First-principles data

We ran r2SCAN+rVV10 on the etch step *RuO3 + *F → RuO3F(g) (the Ru is an adatom, and takes F from the terrace) on Ru(0001) bearing 1.0 terrace F per nm² (simulation cell with a 1.01 nm² cross-section parallel to the surface) (remark: not checked against measurements; other bonds change too; the open-shell product is less sure) and found that its effective barrier including desorption, defined as the largest rise from any state to a later state is 6.06 eV.
When electron attachment to an isolated HfF2(OH)2 molecule with dissociation into neutral HfF2(OH) and the OH⁻ anion is calculated with r2SCAN-D4//ωB97X-D3(BJ) (remark: not checked against measurements), the minimum energy thermochemically required for the reaction at 0 K is 3.99 eV.
When tetrakis(dimethylamido)molybdenum adsorbed on a full inhibitor layer of butanethiol (bound by BuSH → C4H9S* + ½ H2; 5.9 per nm²) on bare Mo(110) surface (1.54 nm² periodic slab, gas held at 10 Pa) is calculated with transition-state theory on optB88-vdW//r2SCAN+rVV10 (remark: not checked against measurements; with estimated vibrations), the log10 θeq of the intact molecule at 250 °C, neglecting reactions is -9.3.
We ran CCSD(T)//PBE0-D3(BJ) on the gas-phase reaction cyclo[C(CH2CH3)CH2CH2CHCHCH] → cyclo[C(CH2CH3)CH2CHCHCHCH] + H (remark: not checked against measurements) and found that its 298 K enthalpy of reaction is 318.0 kJ/mol.
We ran PBEsol on perovskite SrTiO3 with 5 Hf for Ti in 8 formula units (one quasi-random cell, stress-free, space group P1, pseudocubic axes a ≤ b ≤ c, single domain at 0 K and fixed strain) (remark: not checked against measurements; the cell is polar, so this may be a frozen ferroelectric's response; omits the quantum motion that keeps real SrTiO3 non-polar) and found that its large-signal permittivity along b over ±1 MV/cm is 55.3, its ΔPb at 1 MV/cm (stiffer polarity) is 4.76 μC/cm2, its stored energy density ∫E dP from 0 to 1 MV/cm along b, on the stiffer side of the P–E curve is 2.35 J/cm³, its P_ind along b at 1 MV/cm (softer field polarity) is 4.85 μC/cm2 and its energy-storage density W at E = 1 MV/cm (E ∥ b, softer polarity) is 2.42 J/cm³.
When an isolated neutral Ba–La atom pair (lowest electronic state found, unrestricted calculation) is calculated with scalar-relativistic r2SCAN, the expectation value of the S² operator with the atoms 0.8 Å apart is 3.77, the expectation value of the S² operator with the atoms 0.9 Å apart is 3.76, the expectation value of the S² operator with the atoms 1 Å apart is 3.76, the expectation value of the S² operator with the atoms 1.1 Å apart is 3.76, the expectation value of the S² operator with the atoms 1.2 Å apart is 3.76 and the expectation value of the S² operator with the atoms 1.3 Å apart is 3.77.
We ran rev-vdW-DF2 on the reaction Rh(acac)* + O* → Rh(CH3C(O)CHC(CH2)O)* + OH* on Rh(211) (acac: acetylacetonate) (remark: this method missed its lab check) and found that its Ea relative to separately adsorbed reactants is 1.07 eV.
When S at the coincidence interface of Ru(0001) with β-Si3N4(0001) (one solute atom per 1.58 nm², matched at 25:3 surface cells, rotated by 30°, Si3N4 strained by 2.6% and 2.6%) is calculated with PBEsol (remark: not checked against measurements; an idealized interface, with no sites tried inside the Si3N4), the ΔE_seg for the most stable segregation site, bulk Ru substitutional reference (negative = attractive) is -2.59 eV.
We ran ωB97X-D3(BJ) on gaseous HfCl4(AsH3)⁻ (doublet, anion of: (arsine)tetrachlorohafnium) and found that its shortest Hf–Cl bond length (central atom to ligand) is 2.419 angstrom, its longest Hf–Cl distance from the central atom to a ligand is 2.442 angstrom, its r(Hf-As) is 2.743 angstrom, its narrowest As–Hf–Cl angle is 80 deg, its max. bond angle As-Hf-Cl is 157 deg and its smallest Cl–Hf–Cl bond angle is 95 deg.
We ran ωB97M-V//ωB97X-D3(BJ) on the gas-phase ligand exchange Ir(acac)(CO)2 + AlH3 → IrH(CO)2 + AlH2(acac) (acac: acetylacetonate) and found that its Eckart tunnelling correction κ for the highest-energy TS at 100 °C is 1, its Eckart tunnelling correction κ for the highest-energy TS at 200 °C is 1, its Eckart tunnelling correction κ for the highest-energy TS at 300 °C is 1 and its Eckart tunnelling correction κ for the highest-energy TS at 400 °C is 1.
When an isolated neutral O–Ba atom pair (state: lowest found, energy reference: free atoms) is calculated with scalar-relativistic CCSD(T) (remark: not checked against measurements), the potential energy of interaction with the atoms 1.1 Å apart is 37.69 eV, the potential energy of interaction with the atoms 1.2 Å apart is 19.98 eV, the potential energy of interaction with the atoms 1.3 Å apart is 9.412 eV, the potential energy of interaction with the atoms 1.4 Å apart is 3.098 eV, the potential energy of interaction with the atoms 1.5 Å apart is -0.694 eV and the potential energy of interaction with the atoms 1.6 Å apart is -2.971 eV.
We ran harmonic transition-state theory on rev-vdW-DF2 on H elimination from adsorbed cyclo[CH2CH2CH2CH2CH] to adsorbed cyclo[CH2CH2CH2CHCH] plus adsorbed H on the Si-terminated TaSi2(10-12) surface (remark: this method missed its lab check on barriers) and found that its log10(kf/s⁻¹) at 200 °C is 2.9, its log10(kf/s⁻¹) at 300 °C is 4.6, its log10(kf/s⁻¹) at 400 °C is 5.9 and its log10 of the site-normalized backward rate constant in s⁻¹ at unit coverages, 300 °C is 6.1.
When interstitial hydrogen at the commensurate interface between tetragonal-phase MoSi2(110) and silicon-terminated 3C-SiC(111) (one solute atom per 0.71 nm², with SiC strained -2% and -2.3% to fit a 4:9 surface-cell match at 0.1° rotation) is calculated with r2SCAN (remark: not checked against measurements; an idealized interface, with no sites tried inside the SiC), the lowest segregation energy relative to an interstitial site in bulk MoSi2 (negative = favored) is -1.29 eV.
When an isolated TiO2(100) slab of 8 cation layers cleaved from bulk anatase (I41/amd) (2×1 surface unit cell, area 72 Å², H2O adsorbed on both sides, 2 on each) is calculated with one-shot HSE06 on r2SCAN+rVV10 orbitals and geometries (remark: not checked against measurements; sensitive to the arrangement of H; one-shot gaps come out too wide in this compound; the k-mesh can miss a band edge), the electron affinity from the bulk CBM, averaged over both surfaces is 3.69 eV.
When gaseous Cr(PF3)2 (name: bis(trifluorophosphine)chromium) is calculated with r2SCAN-D4//ωB97X-D3(BJ) (remark: not checked against measurements), the first vertical ionization energy is 6.93 eV, the adiabatic ionization energy is 5.77 eV, the E(neutral) − E(anion) with both at the neutral equilibrium geometry is 1.43 eV, the AEA is 1.64 eV and the VDE of the anion is 1.82 eV.
We ran rev-vdW-DF2//r2SCAN+rVV10 on the reaction MoCl5 → MoCl4* + Cl* at a full inhibitor layer of butanethiol (bound by BuSH + OH* → C4H9S* + H2O; 3.1 per nm²) on a-Ta2O5 slab with 4.7 surface OH per nm² (cell footprint 1.27 nm²) (remark: not checked against measurements; an unconfirmed saddle; one patch of a glass that a learned potential made; other bonds change too; the slab has a lower form) and found that its transition-state energy referenced to the reactants at infinite separation is -0.03 eV.